Simulation summary

Q: What does r²SCAN+rVV10 give for the (101) Ag2BiO3 surface [#34]?
A: The γ_surf is 0.8 J/m2.

Task: estimate the r²SCAN+rVV10 result for NiIn8As7S32 [#5] (remark: the magnetic order is undecided).
Answer: maximum local magnetic moment 0.46 μ_B, Js 0.01 T and energy of the lowest non-ferromagnetic order relative to the ferromagnetic state -1 meV per magnetic atom

Task: estimate the r2SCAN meta-GGA result for ThAl12 [#139].
Answer: energy of oxygen adsorption with the regularized-restored SCAN (r²SCAN) functional -2.05 eV

Q: What does r²SCAN+U ΔSCF, scaled to measurement give for Na3La9O3(BO3)8 [#189]?
A: The estimated lowest 4f→5d absorption energy of Ce³⁺ is 3.20 eV.

Task: estimate the r²SCAN+rVV10 result for K2MgZnF6 [#123].
Answer: magnetic moment per atom 0.0 μB per atom

Task: estimate the r2SCAN meta-GGA result for Pd6Pt3Cu [#11] (remark: 71% if the elements aren't told apart).
Answer: area fraction of the dominant facet family in the Wulff shape 36 %

Q: What does r2SCAN meta-GGA give for roterbärite (BiCuPdSe3)?
A: The magnetic moment per atom is 0.0 μB per atom.

Task: estimate the HSEsol result for MgZn3Te4 [#121].
Answer: enthalpy of formation -0.7 eV per atom

Task: estimate the HSE06 hybrid DFT result for Sr7Al16GeSi16O64 [P1].
Answer: computed E_gap 6.2 eV

Q: What does r2SCAN meta-GGA give for the (0001) surface of BaCu2Ga [R-3m] (remark: on (0001), N next to Ba, H to Cu)?
A: The final-state energy for NH3 dissociation onto adjacent sites (r2SCAN) is -1.28 eV.

Q: What does an optimally tuned hybrid give for C2H2N6 [#14]?
A: The computed E_gap is 6.0 eV.

Task: estimate the r2SCAN meta-GGA result for YPd6Si4 [#187].
Answer: bulk modulus K 172 GPa

Task: estimate the RPBE result for the (211) surface of DyReB4 [Pbam].
Answer: RPBE adsorption energy of C 2.01 eV

Q: What does r²SCANh give for Zn16Se15I [#8]?
A: The computed E_gap is 0.0 eV.

Task: estimate the r2SCAN meta-GGA result for Ca4Ti4O11 [#6].
Answer: maximum local magnetic moment 0.27 μ_B, Js 0.10 T, magnitude of the spin polarization at the Fermi level 85 % and energy of the lowest non-ferromagnetic order relative to the ferromagnetic state 6 meV per magnetic atom

Task: estimate the r2SCAN meta-GGA result for Cd2Ga2Se5 [#4].
Answer: theoretical density 5.31 g/cc, decomposition energy ΔEd (compound minus competing phases) 8 meV/atom and cohesive energy Ec 3.02 eV per atom

Q: What does r²SCAN, initial state alone give for RbScO2 [R-3m] (element: O)?
A: The average O 1s binding energy in the initial-state approximation is 525.91 eV and the site-to-site spread (max − min) of O 1s binding energies in the initial-state approximation is 0.00 eV.

Task: estimate the r2SCAN meta-GGA result for the (111) surface of Tl [Fm-3m].
Answer: work function 3.7 eV
In experiments on Tl (P63/mmc), the work function is 3.68 eV (photoelectric).

Q: What does r²SCAN+rVV10 give for orthorhombic beryllium silicon nitride?
A: The enthalpy of formation is -1.5 eV per atom.

Task: estimate the r²SCAN+rVV10 result for Ag8Se [#139].
Answer: bulk modulus K 104 GPa

Q: What does r2SCAN meta-GGA give for Ag2MgSiS4 [Pc]?
A: The volume is 22 Å³/atom.

Task: estimate the r²SCAN+U+rVV10 (on a learned potential's structures, which DFT didn't relax again where its forces were small, with any size correction from that potential's own relaxations) result for NiGeO3 [#148].
Answer: Em(V_O) along the lowest-barrier path 1.13 eV

Q: What does r2SCAN meta-GGA give for Y3AlO [#221]?
A: The theoretical density is 4.89 g/cc, the cohesive energy Ec is 5.24 eV per atom and the total DOS at the Fermi energy is 0.573 per eV per atom.

Q: What does HSE06 hybrid DFT give for β-mercury peroxide?
A: The computed direct band gap is 2.60 eV, the computed fundamental gap including spin–orbit effects is 2.14 eV, the theoretical density is 8.09 g/cc and the decomposition energy ΔEd (compound minus competing phases) is 312 meV/atom.